Q: What does TM give for Mg5Sc3 [Cmmm]?
A: The electronic density of states near the Fermi level (within about 0.2 eV) is 0.834 states/eV per atom.

Q: What does PBEsol give for hexagonal PdS [No. 194] (-2% biaxial strain in the (0001) plane) (remark: doubtful)?
A: The average v_F is 3.359 10⁵ m/s.

Q: What does GAM give for monoclinic SnBiTe3 [No. 11]?
A: The electronic density of states near the Fermi level (within about 0.2 eV) is 0.441 states/eV per atom.

Task: estimate the PET-MAD-S 1.6 (machine-learned potential) result for monoclinic In4GaAlP6 [No. 8] (remark: without LO-TO splitting).
Answer: highest Γ-point phonon frequency 405 1/cm

Q: What does r2SCAN give for monoclinic Cu2HgSiSTe3 [No. 8]?
A: The ΔE_f is -0.2 eV/atom.

Task: estimate the PET-OMat-S (machine-learned potential) result for tetragonal V4TaC5 [No. 87].
Answer: C44 174.2 GPa, Poisson's ratio from the Hill-averaged bulk and shear moduli 0.219, polycrystalline P-wave velocity 8.278 km/s, polycrystalline transverse sound velocity 4.963 km/s and Θ_D (elastic) 771.2 K

Q: What does r2SCAN+rVV10 give for monoclinic HfZr3Ni2Ge2Si2 [No. 8] (at 5 GPa)?
A: The theoretical energy gap is 0.0 eV.

Q: What does EAM (force field) give for Zr3PdNiCuAl3 [P-6] (remark: doubtful: it relaxed to a cell whose proportions differ from the given one's by over 8%)?
A: The volume per atom is 17 Å^3/atom.

Q: What does PBEsol give for monoclinic Hg3S2Te [No. 9] (Cc order) (remark: doubtful: it relaxed to a cell whose proportions differ from the given one's by over 8%)?
A: The energy relative to the ordered Imm2 structure is -2.165 meV atom⁻¹.

Task: estimate the HSE06 result for monoclinic Mg2Ge2P3As [No. 6] (-3% uniaxial strain along [001], other dimensions held).
Answer: strain energy E_s 6.796 meV atom⁻¹ and tension-positive uniaxial stress -3.275 GPa

Q: What does PBEsol give for tetragonal Pd9Ni2Au [No. 123] (at 12 GPa)?
A: The electronic density of states near the Fermi level (within about 0.4 eV) is 1.439 states/eV per atom, the spin polarization P close to the Fermi level is -29.81 %, the maximum local spin moment is 0.784 Bohr magnetons, the MAE (positive for easy axis) is 0.000 meV atom⁻¹, the MCA energy density (+ easy axis, − easy plane) is 0.005 MJ/m³ and the element-resolved orbital moment for the most magnetic element is 0.094 Bohr magnetons.

Q: What does MACE-MPA-0 (machine-learned potential) give for monoclinic GaNbO4 [No. 13]?
A: The compression modulus is 176 GPa.

Q: What does revTPSS give for tetragonal Fe2AgSe2 [No. 139]?
A: The ΔE_f is 0.0 eV/atom.

Task: estimate the PET-OMat-S (machine-learned potential) result for cubic CaCo7O12 [No. 204] (remark: not the ground state).
Answer: Hill shear modulus 78.76 GPa, Young's modulus E in the Hill approximation 206.6 GPa, C11 298.7 GPa, C12 124.3 GPa, C44 73.60 GPa and Poisson's ratio from the Hill-averaged bulk and shear moduli 0.311

Task: estimate the TPSS result for orthorhombic B5N4Sb [No. 44] (on the lattice of B5N4As).
Answer: theoretical energy gap 0.0 eV

Q: What does PET-OMat-S (machine-learned potential) give for tetragonal TaCo2In [No. 123]?
A: The volume per atom is 15 Å^3/atom.

Q: What does OFR2 give for rhombohedral Nb5V2 [No. 166]?
A: The volume per atom is 16 Å^3/atom.

Task: estimate the r2SCAN+D3(BJ) result for trigonal TiV3S2Se4Te2 [No. 156].
Answer: total magnetic moment per atom 0.3 μB per atom

Task: estimate the r2SCAN result for monoclinic Sc3InGa2Al4N10 [No. 5].
Answer: ΔE_f -1.3 eV/atom

Task: estimate the WC result for trigonal TiAgAl3 [No. 156] (at 15 GPa).
Answer: electronic density of states near the Fermi level (within about 0.2 eV) 0.577 states/eV per atom

Q: What does PBEsol give for tetragonal Cd2MoWO8 [No. 82]?
A: The m_e* is 0.81 m₀.

Task: estimate the PET-OMat-S (machine-learned potential) result for PbMgSe2 [P4/mmm].
Answer: C44 21.21 GPa, Poisson's ratio from the Hill-averaged bulk and shear moduli 0.267, polycrystalline P-wave velocity 3.883 km/s, polycrystalline transverse sound velocity 2.190 km/s and Θ_D (elastic) 244.3 K

Q: What does HSE06 give for InGaO3 II (+0.75% shear strain between [1-100] and [0001])?
A: The average nearest-neighbor distance ⟨d_NN⟩ is 1.989 Å, the shortest O–neighbor distance in the first coordination shell is 1.917 Å and the distance from O to its farthest first-shell neighbor is 2.191 Å.

Task: estimate the r2SCAN result for tetragonal Ge2SiN4 [No. 122].
Answer: onset energy of strong light absorption (abs. coeff. 10/μm) 4.905 eV, reflectivity at 589 nm 15.08 %, refractive index n (λ = 589 nm) 2.270, extinction coefficient κ (λ = 589 nm) 0.000, refractive index n (λ = 193 nm) 2.758 and extinction coefficient κ (λ = 193 nm) 0.801